Relaxed structures from a DFT study of an ordered monolayer of the sulfonic acid C4H10O3S (R-SO3H → RSO3* + ½ H2, R = butyl) on bare Ni(111)

They can include metastable forms, forms that only their symmetry keeps from distorting, and reference structures, such as a clean host or a free molecule. Many lattices were held, and may come from another functional. Learned potentials proposed many of the starting structures, and made any amorphous part.

A slab (4 C, 9 H, 16 Ni, 3 O and 1 S atoms, net moment 10.8 μB), relaxed in rev-vdW-DF2 with the first 8 atoms held:
33
Lattice="-2.4503 4.244 0 -4.9006 0 0 0 0 36" pbc="T T F"
Ni -4.901 1.415 1
Ni -2.45 1.415 1
Ni -6.126 3.537 1
Ni -3.675 3.537 1
Ni -3.675 0.707 3.001
Ni -1.225 0.707 3.001
Ni -4.901 2.829 3.001
Ni -2.45 2.829 3.001
Ni -4.902 0.016 5.023
Ni -3.661 2.117 5.02
Ni -1.226 2.125 5.036
Ni -4.915 4.237 5.021
Ni -4.873 1.45 7.044
Ni -3.68 3.537 6.96
Ni -2.444 1.37 7.056
Ni -6.182 3.551 7.06
O -4.747 1.9 9.045
O -2.143 1.005 9.101
O -6.661 3.438 9.244
S -1.235 2.092 9.54
C -6.004 1.923 11.312
H -4.169 3.045 11.358
H -0.699 0.907 11.454
H -2.133 1.952 11.705
H -5.59 3.972 11.85
C -5.106 2.983 11.941
C -4.805 2.661 13.408
H -4.309 1.673 13.465
H -2.964 3.817 13.572
H -5.753 2.554 13.966
H -1.97 0.453 14.084
C -3.932 3.71 14.089
H -3.724 3.445 15.138

A slab (4 C, 9 H, 16 Ni, 3 O and 1 S atoms, net moment 10.3 μB), relaxed in rev-vdW-DF2 with the first 8 atoms held:
33
Lattice="-4.9006 0 0 0 -4.244 0 0 0 36" pbc="T T F"
Ni -2.45 -2.829 1
Ni 0 -2.829 1
Ni -3.675 -0.707 1
Ni -1.225 -0.707 1
Ni -3.675 -3.537 3.001
Ni -1.225 -3.537 3.001
Ni -2.45 -1.415 3.001
Ni 0 -1.415 3.001
Ni -2.462 -4.241 5.025
Ni -3.662 -2.119 5.043
Ni -1.233 -2.135 5.011
Ni -4.896 -0.012 4.997
Ni -0.011 -2.838 6.959
Ni -1.231 -0.717 6.953
Ni -2.438 -2.836 7.102
Ni -3.703 -0.718 7.079
O -2.24 -3.027 9.049
O -3.951 -0.558 9.01
S -3.212 -3.823 9.887
H -1.373 -0.937 10.421
O -4.127 -3.013 10.665
C -2.205 -0.527 11.017
H -2.862 -1.353 11.327
H -1.146 -3.08 11.839
C -1.731 -3.935 12.203
H -0.042 -0.987 12.565
H -2.607 -3.545 12.75
C -0.865 -0.531 13.145
H -1.465 -1.368 13.54
H -4.565 -3.137 13.942
C -0.29 -3.967 14.308
H -1.092 -3.532 14.928
H -4.568 -0.354 14.961

A slab (4 C, 9 H, 16 Ni, 3 O and 1 S atoms, net moment 10.8 μB), relaxed in rev-vdW-DF2 with the first 8 atoms held:
33
Lattice="-2.4503 4.244 0 -4.9006 0 0 0 0 36" pbc="T T F"
Ni -4.901 1.415 1
Ni -2.45 1.415 1
Ni -6.126 3.537 1
Ni -3.675 3.537 1
Ni -3.675 0.707 3.001
Ni -1.225 0.707 3.001
Ni -4.901 2.829 3.001
Ni -2.45 2.829 3.001
Ni -2.447 0.003 4.996
Ni -6.121 2.125 5.022
Ni -3.69 2.115 5.021
Ni -7.345 4.239 5.044
Ni -2.455 1.445 6.966
Ni -3.674 3.536 6.989
Ni -6.103 3.564 7.041
Ni -4.91 1.391 7.096
O -5.47 3.671 8.933
O -5.184 1.24 9.084
S -5.853 2.432 9.694
O -2.39 2.276 9.858
H -4.033 2.683 11.115
C -5.117 2.638 11.303
H -2.965 0.522 11.403
H -5.354 1.707 11.845
C -5.638 3.879 12.02
H -6.738 3.82 12.113
H -3.905 4.025 13.304
C -5.006 4.015 13.408
H -2.759 1.935 13.571
H -5.245 3.123 14.013
C -3.009 1.028 14.145
H -4.101 1.024 14.3
H -2.532 1.11 15.134

A slab (4 C, 9 H, 20 Ni, 3 O and 1 S atoms, net moment 12.9 μB), relaxed in rev-vdW-DF2 with the first 10 atoms held:
37
Lattice="-6.1257 2.122 0 0 -4.244 0 0 0 36" pbc="T T F"
Ni -2.45 -2.829 1
Ni 0 -2.829 1
Ni -3.675 -0.707 1
Ni -1.225 -0.707 1
Ni -4.901 1.415 1
Ni -1.225 -3.537 3.001
Ni -4.901 -1.415 3.001
Ni -2.45 -1.415 3.001
Ni 0 -1.415 3.001
Ni -3.675 0.707 3.001
Ni -3.665 -2.115 5.039
Ni -1.237 -2.129 5.014
Ni -4.892 -0.005 5.015
Ni -0.003 -0.005 4.99
Ni -2.468 0.01 5.056
Ni -6.123 -0.713 6.977
Ni -1.2 -0.709 6.971
Ni -4.919 1.411 6.973
Ni -2.426 -2.83 7.112
Ni -3.69 -0.705 7.108
O -3.932 -0.862 9.049
O -2.249 -2.655 9.06
S -3.187 -1.836 9.922
H -1.498 -0.261 10.317
O -4.079 -2.618 10.751
C -2.096 -0.901 10.984
H -0.509 -2.345 11.24
H -2.778 -0.258 11.564
C -1.222 -1.785 11.871
H -6.015 1.966 12.345
H -1.849 -2.519 12.406
C -0.447 -0.937 12.885
H -4.856 -0.138 13.081
H -1.167 -0.42 13.548
C -5.592 0.369 13.726
H -6.107 -0.401 14.322
H -5.038 1.019 14.422

A slab (4 C, 9 H, 20 Ni, 3 O and 1 S atoms, net moment 12.9 μB), relaxed in rev-vdW-DF2 with the first 10 atoms held:
37
Lattice="-6.1257 2.122 0 0 -4.244 0 0 0 36" pbc="T T F"
Ni -2.45 -2.829 1
Ni 0 -2.829 1
Ni -3.675 -0.707 1
Ni -1.225 -0.707 1
Ni -4.901 1.415 1
Ni -1.225 -3.537 3.001
Ni -4.901 -1.415 3.001
Ni -2.45 -1.415 3.001
Ni 0 -1.415 3.001
Ni -3.675 0.707 3.001
Ni -0.013 -4.237 5.022
Ni -3.668 -2.13 5.004
Ni -1.23 -2.121 5.05
Ni -4.914 -0.009 5.001
Ni -2.445 0.008 5.026
Ni -3.686 -0.71 6.955
Ni -1.233 -0.688 7.034
Ni -4.896 1.41 6.951
Ni -2.503 -2.833 7.087
Ni -6.085 -0.714 7.066
O -1.218 -0.713 9.028
O -6.08 -0.661 9.113
O -2.487 -2.772 9.241
S -1.205 -2.096 9.535
H -5.655 1.702 11.09
C -1.051 -1.944 11.305
H -5.022 0.082 11.356
H -1.9 -1.314 11.618
H -1.195 -2.956 11.717
C -5.819 0.777 11.673
H -4.131 -1.689 12.969
C -5.709 1.066 13.17
H -3.539 0.913 13.302
C -4.339 -2.609 13.54
H -0.377 -0.344 13.468
H -5.9 0.141 13.745
H -4.27 -2.369 14.612

A slab (4 C, 9 H, 20 Ni, 3 O and 1 S atoms, net moment 13 μB), relaxed in rev-vdW-DF2 with the first 10 atoms held:
37
Lattice="-6.1257 2.122 0 0 -4.244 0 0 0 36" pbc="T T F"
Ni -2.45 -2.829 1
Ni 0 -2.829 1
Ni -3.675 -0.707 1
Ni -1.225 -0.707 1
Ni -4.901 1.415 1
Ni -1.225 -3.537 3.001
Ni -4.901 -1.415 3.001
Ni -2.45 -1.415 3.001
Ni 0 -1.415 3.001
Ni -3.675 0.707 3.001
Ni -3.669 -2.115 5.023
Ni -1.237 -2.113 5.031
Ni -4.893 -0.009 5.004
Ni -0.014 -0.009 5.008
Ni -2.452 0 5.053
Ni -2.448 -2.809 7.039
Ni -6.122 -0.709 6.961
Ni -4.913 1.411 6.956
Ni -3.722 -0.714 7.073
Ni -1.179 -0.709 7.101
O -2.469 -2.833 9.029
O -3.733 -0.659 9.122
O -1.205 -0.645 9.281
S -2.489 0.034 9.555
H -4.205 -2.526 11.067
C -2.668 0.216 11.322
H -4.823 0.097 11.366
H -1.831 -3.382 11.635
C -4.035 0.807 11.671
H -2.518 -0.786 11.758
H -5.77 -1.667 12.921
C -4.16 1.128 13.162
H -0.201 -1.192 13.293
H -3.385 -2.38 13.451
C -5.544 1.675 13.514
H -3.955 0.221 13.76
H -5.621 1.94 14.58

A slab (4 C, 9 H, 24 Ni, 3 O and 1 S atoms, net moment 15.7 μB), relaxed in rev-vdW-DF2 with the first 12 atoms held:
41
Lattice="-1.2251 6.366 0 -4.9006 0 0 0 0 36" pbc="T T F"
Ni -4.901 1.415 1
Ni -2.45 1.415 1
Ni -3.675 3.537 1
Ni -1.225 3.537 1
Ni -4.901 5.659 1
Ni -2.45 5.659 1
Ni -3.675 0.707 3.001
Ni -1.225 0.707 3.001
Ni -4.901 2.829 3.001
Ni -2.45 2.829 3.001
Ni -3.675 4.951 3.001
Ni -1.225 4.951 3.001
Ni -3.676 2.129 5.017
Ni -1.225 2.12 4.986
Ni -4.897 4.246 5.035
Ni -2.463 4.24 5.038
Ni -1.225 6.349 5.023
Ni -3.669 6.353 5.023
Ni -4.916 1.419 6.966
Ni -2.439 1.423 6.971
Ni -1.232 3.504 6.974
Ni -4.897 5.684 7.038
Ni -3.694 3.486 7.111
Ni -2.419 5.653 7.068
O -4.771 5.908 9.033
O -2.363 5.474 9.107
O -3.927 3.583 9.281
S -3.701 5.022 9.56
H -0.383 0.597 10.765
H -2.897 1.026 10.961
H -1.168 2.909 11.139
C -3.765 5.289 11.322
H -4.762 4.924 11.609
C -2.337 0.399 11.676
C -0.876 0.84 11.719
H -3.002 4.628 11.765
C -0.752 2.337 11.986
H -4.598 2.629 12.097
H -0.355 0.267 12.51
H -2.802 0.567 12.665
H -1.288 2.629 12.907

A slab (4 C, 9 H, 24 Ni, 3 O and 1 S atoms, net moment 15.7 μB), relaxed in rev-vdW-DF2 with the first 12 atoms held:
41
Lattice="-1.2251 6.366 0 -4.9006 0 0 0 0 36" pbc="T T F"
Ni -4.901 1.415 1
Ni -2.45 1.415 1
Ni -3.675 3.537 1
Ni -1.225 3.537 1
Ni -4.901 5.659 1
Ni -2.45 5.659 1
Ni -3.675 0.707 3.001
Ni -1.225 0.707 3.001
Ni -4.901 2.829 3.001
Ni -2.45 2.829 3.001
Ni -3.675 4.951 3.001
Ni -1.225 4.951 3.001
Ni -3.692 2.107 5.025
Ni -1.221 2.108 5.016
Ni -2.452 4.236 4.998
Ni -4.903 4.251 5.029
Ni -6.117 6.362 5.046
Ni -3.683 6.351 5.019
Ni -2.453 1.416 6.972
Ni -3.664 3.52 6.991
Ni -1.233 3.527 6.989
Ni -2.451 5.626 6.983
Ni -4.909 1.417 7.111
Ni -4.881 5.631 7.131
O -0.324 1.172 9.021
O -4.79 5.699 9.094
H -2.637 1.912 9.793
S -4.349 0.321 9.923
C -3.164 1.439 10.642
H -4.546 3.077 10.951
O -1.445 6.063 10.972
H -2.442 0.799 11.175
H -2.202 3.867 11.432
C -3.844 2.464 11.546
C -2.808 3.373 12.21
H -4.438 1.939 12.314
H -4.187 5.033 12.52
H -2.113 2.756 12.81
C -3.46 4.435 13.094
H -2.706 5.121 13.508
H -4.003 3.974 13.936

A slab (4 C, 9 H, 24 Ni, 3 O and 1 S atoms, net moment 15 μB), relaxed in rev-vdW-DF2 with the first 12 atoms held:
41
Lattice="-7.3508 0 0 0 -4.244 0 0 0 36" pbc="T T F"
Ni -4.901 -2.829 1
Ni -2.45 -2.829 1
Ni 0 -2.829 1
Ni -6.126 -0.707 1
Ni -3.675 -0.707 1
Ni -1.225 -0.707 1
Ni -6.126 -3.537 3.001
Ni -3.675 -3.537 3.001
Ni -1.225 -3.537 3.001
Ni -4.901 -1.415 3.001
Ni -2.45 -1.415 3.001
Ni 0 -1.415 3.001
Ni -7.35 -4.242 4.995
Ni -4.886 -4.239 5.034
Ni -6.115 -2.125 5.013
Ni -1.23 -2.12 5.001
Ni -2.463 -0.002 5.024
Ni -3.69 -2.111 5.06
Ni -2.417 -2.825 6.988
Ni -0.014 -2.827 6.991
Ni -6.149 -0.706 6.965
Ni -1.203 -0.708 6.998
Ni -4.918 -2.826 7.082
Ni -3.646 -0.706 7.126
O -5.157 -2.97 8.998
O -3.504 -0.545 9.086
S -4.345 -3.86 9.919
H -6.131 -1.119 9.967
C -5.601 -0.569 10.76
H -7.013 -3.18 10.935
O -3.571 -3.132 10.896
H -5.043 -1.292 11.375
H -0.897 -1.031 11.442
C -6.547 -3.943 11.582
C -0.291 -0.55 12.233
H -5.973 -3.412 12.362
H -1.741 -3.206 12.609
H -7.169 -1.366 12.805
C -1.206 -3.994 13.158
H -1.963 -0.407 13.614
H -0.632 -3.527 13.976
